Computed values

rhodium (space group Fm-3m), atomic oxygen adsorbed on the (111) surface, O in an fcc hollow at the {100}-microfaceted (A) step of unreconstructed (557), coordinated to 1 terrace Rh and 2 Rh at the base of the step, terrace width 13.1 Å, O spacing 8.0 Å along the step by PBEsol (remark: not checked against measurements; on a coarse k-mesh; may be a saddle) => site energy referenced to the most favourable position at the step 0.58 eV
CHCHCHCHCH adsorbed on Mo(110) by rev-vdW-DF2 (remark: this method missed its lab check) => E_form using CH4 gas and H2 gas as references 2.97 eV
rearranged configuration of the OH-covered amorphous InGaZnO4 surface after exchange of 0.9 OH groups per nm² for Br, reaction OH(surface) + HBr(g) → Br(surface) + H2O(g), in-plane supercell area: 1.16 nm2 by RPBE//r2SCAN+rVV10 (remark: not checked against measurements; one patch of a glass that a learned potential made) => average reaction energy from zero to this coverage -1.10 eV
Si(100)-(2×1) with one H on each dimer atom and adsorbed SF4, 0.85 intact molecules per nm² by HSE06-D3//r2SCAN+rVV10 (remark: not checked against measurements; at best metastable, as a reacted form is lower in r2SCAN+rVV10) => electronic adsorption energy ΔE_ads, exothermic negative -0.28 eV
an 8-layer stack of H-MoTe2 in AbA BcB CaC AbA BcB CaC AbA BcB stacking, sites lettered from the bottom, anions in capitals by LDA (remark: not checked against measurements; the LDA lacks long-range dispersion) => binding energy per interface between layers 13.66 meV/Å²
α-alumina (space group R-3c), copper at the aluminum position (Cu_Al), charge +1, spin 1/2, about C1 symmetry, nucleus: Cu with 6 O at 1.86 to 1.99 Å, part of the defect and with the most spin by PBEsol on HSE06 geometries (remark: transition-metal guests' couplings missed their lab check; the orbital term is left out, and may be large) => axial hyperfine parameter b of copper-63 (A∥ = a_iso + 2b) -142 MHz
amorphous carbon-doped silicon oxide (SiCOH) with a methyl/Si molar ratio of two thirds (represented by Si27C18O45H54), one HCl molecule, at the migration bottleneck of one glass model, centred 1.82 Å from the nearest atom before gas insertion, tightest contact 2.24 Å from guest H to host H by rev-vdW-DF2 on r2SCAN+rVV10 geometries (remark: not checked against measurements; the glass is a bond-switching model; a lower path may be missing) => ETS − E_gas for permeation (TS: highest point of the easiest path through the glass, gas: free-gas reference state) 0.15 eV, ETS − E_min for diffusion (TS: highest point of the easiest path through the glass, min: lowest-energy site) 0.56 eV
baddeleyite-type (P21/c) ZrO2 with 3.12% of O sites left empty and no charge compensation of the vacancies, epitaxially constrained to the polar phase's +2% biaxially strained (111) plane, in its own most stable orientation, Zr32O62 cell by r2SCAN+rVV10 => cell volume normalized per cation site 33.82 Å3, mean in-plane stress (tensile positive) -1.7 GPa
SiO2 on Si0.5Ge0.5(001) biaxially strained to the Si lattice constant, Ge atom (bonded to 1 B at 2.08 Å, 2 Si at 2.43 to 2.44 Å and 1 Ge at 2.45 Å; bonded to the added B; 2.0 Å into the Si0.5Ge0.5 from the interface) at a Si dangling bond (backed by two Si and one Ge, a centre of the Pb family) with B in place of the Si (charge 0; 1.2 Å into the Si0.5Ge0.5 from the interface) in a stack by PBEsol ΔSCF on HSE06 geometries (remark: atoms' shifts narrowly missed their lab check; one small model of the interface; the alloy is an ordered stand-in) => Ge 2p core-level shift relative to the mean binding energy inside defect-free Si0.5Ge0.5 -0.11 eV, Ge 2p binding energy shift due to initial-state effects, relative to the line averaged over the Si0.5Ge0.5 interior before the defect is introduced -0.16 eV, final-state contribution to the Ge 2p binding-energy shift relative to the mean line inside defect-free Si0.5Ge0.5 0.05 eV
gaseous RuO2F, name: fluorodioxoruthenium by PBE0-D3(BJ)//ωB97X-D3(BJ) (remark: not checked against measurements) => vertical electron affinity 2.73 eV, adiabatic electron affinity EA_ad 3.00 eV, VDE (anion) 3.20 eV
bare Ru(0001) against amorphous Si3N4 having 4.3 NH2 and 4.3 NH sites per nm², initial uptake of tetrakis(dimethylamido)titanium after the inhibitor acetylacetone (enol) (100 Pa; a full layer wherever it stays), P_prec = 10 Pa by transition-state theory on optB88-vdW//r2SCAN+rVV10 (no better than guessing on published processes) (remark: r2SCAN+rVV10 missed its lab check on sticking probabilities; first steps on ideal surfaces, not a film's selectivity; one patch of a glass that a learned potential made; the limits are for a further step that takes 1 s or no time; the slab has a lower form; this approach missed its lab check on selectivity) => minimum log10 ratio of the uptake rate on Ru(0001) to that on Si3N4 at 150 °C 57.2, minimum log10 ratio of the uptake rate on Ru(0001) to that on Si3N4 at 250 °C 45.7, minimum log10 ratio of the uptake rate on Ru(0001) to that on Si3N4 at 350 °C 38.0, upper bound on log10 of the uptake-rate ratio, Ru(0001) to Si3N4, at 150 °C 78.2, upper bound on log10 of the uptake-rate ratio, Ru(0001) to Si3N4, at 250 °C 62.7, upper bound on log10 of the uptake-rate ratio, Ru(0001) to Si3N4, at 350 °C 52.2
TiN(001)/a-HfO2/a-SiO2/TiN(001) with 1.7 nm⁻² of excess O, O atom (bonded to 2 Si at 1.62 Å with an angle of 128°; 4.3 Å into the amorphous SiO2 from the electrode's outer plane) in a stack by r2SCAN ΔSCF (remark: atoms' shifts narrowly missed their lab check; one small model of the interface; the oxide's binding energies are probably too high) => O 1s binding energy relative to the Fermi level, calibrated to one measured line 532.55 eV
amorphous Ta2O5 with 4.7 OH per nm², reaction [C4H9S]* + Ru(tmm)(CO)3 → [C4H9S]Ru(tmm)(CO)2* + CO (Ru(tmm)(CO)3 = tricarbonyl(trimethylenemethane)ruthenium) at a full inhibitor layer of butanethiol (bound by BuSH + OH* → C4H9S* + H2O; 3.1 per nm²), less one molecule per cell,, 1.27 nm² cell by HSE06-D3(BJ)//r2SCAN+rVV10 (remark: not checked against measurements; an unconfirmed saddle; one patch of a glass that a learned potential made; the slab has a lower form) => transition-state energy relative to the separated reactants 1.10 eV, energy barrier with respect to the adsorbed state 2.19 eV
elementary step C2H5* + * → CH3CH* + H* on NiSi2(111) with Si termination by rev-vdW-DF2 (remark: this method missed its lab check) => activation barrier relative to the adsorbed reactant 1.79 eV
cyclo[CH2CH2CHCHCH] adsorbed on Sc/Si-terminated ScSi(010) (axes c < a < b) by rev-vdW-DF2 (remark: this method missed its lab check) => E_form using CH4 gas and H2 gas as references 4.11 eV
gas-phase dissociative ionization e⁻ + nacnac → CH3NC(CH3)CHC(CH3)N + CH3⁺ + 2 e⁻, parent molecule: the neutral radical of the N,N'-dimethyl-2,4-pentanediiminato ligand by ωB97M-V//ωB97X-D3(BJ) (remark: not checked against measurements) => thermochemical reaction threshold ΔE(0 K) 12.76 eV